PBEsol run on NiSi2 (nickel disilicide) (No. 225), (111) face, 9.4 Å film finished: theoretical Eg = 0.0 eV